First-principles data

triclinic KCuHg2Cl8 [#2] by r2SCAN+rVV10 => volume 27.6 Å³ per atom
cubic IrHgIn3 [#221] by r2SCAN => ⟨q_Bader⟩(Ir) -1.41 e, ⟨q_Bader⟩(Hg) -0.24 e, ⟨q_Bader⟩(In) 0.55 e
trigonal CsDyVBr6 [#149] by r2SCAN+U+rVV10 => total mag. moment w/o 4f contribution 3 μB per formula unit, magnetization μ₀M without 4f moments 0.10 T
C20H10F6 [C2/c] by r2SCAN+rVV10 => ⟨q_Bader⟩(C) 0.17 e, ⟨q_Bader⟩(H) 0.06 e, ⟨q_Bader⟩(F) -0.67 e
orthorhombic Pr3Ni4Ge4 [#71] by r2SCAN => minimum nickel–germanium bond distance d_min 2.38 angstrom, nearest-neighbour Ni–Ni distance 2.38 angstrom, minimum praseodymium–germanium bond distance d_min 3.16 angstrom, minimum praseodymium–nickel bond distance d_min 3.16 angstrom
tetragonal Y2Ni4GeP3 [#99] by r2SCAN => resistivity–mean free path product along the worst axis 15.3 ×10⁻¹⁶ Ω m²
triclinic Rb2U3O8(TeO3)2 [#2] by r2SCAN shifted to the HSE06 gap + SOC => refractive index in the long-wavelength limit 1.86, high-frequency dielectric constant ε_∞ 3.48, 589 nm refractive index 1.91, birefringence Δn at long wavelengths 0.103, birefringence value (Δn) at λ = 589 nm 0.115, V-number 26
Ca2MgPd3Sb4 [P-4m2] by r2SCAN => average interband dielectric loss factor ε″ over the 800–2500 nm band 23
Li2PbNpSe4 [P2/m] by HSE06 => calculated electronic band gap 1.07 eV
tetragonal Cu2ScO4 [#88] by r2SCAN => magnetization M 0.00 Bohr magnetons per atom
CaTi4Rh5 [P4/mmm] by r2SCAN => resistivity–mean free path product along the worst axis 57.5 ×10⁻¹⁶ Ω m²
Sc2HfC2 [R-3m] by r2SCAN => magnitude of C_Q(Hf) 275 MHz, highest pure quadrupole resonance frequency of hafnium 58.9 MHz, V_zz(C) 0.33 ×10²¹ V/m², C-site field-gradient asymmetry parameter 0.00
orthorhombic ScMgZn6 [#38] by r2SCAN => volume-specific absorption cross-section σ_abs/V of a small sphere in H₂O (400–700 nm) 13 μm²/μm³, volume-specific absorption cross-section σ_abs/V of a small sphere in H₂O (700–1350 nm) 3.6 μm²/μm³
monoclinic CsVH2Cl8 [#12] by r2SCAN+rVV10 => 5p-projected electron count per Cs site in the occupied bands 6.0, cesium 5p band centre (filled states only, valence band top at zero) -6.30 eV, 3d-projected electron count per V site in the occupied bands 3.4, vanadium 3d band centre (filled states only, valence band top at zero) -3.16 eV, 1s-projected electron count per H site in the occupied bands 0.4, hydrogen 1s band centre (filled states only, valence band top at zero) -5.40 eV
Ba2InF7 [P21/c] by r2SCAN => volume 16.1 Å³ per atom
triclinic C4H12FeN10S4 [#2] by r2SCAN+rVV10 => formation enthalpy -0.06 eV per atom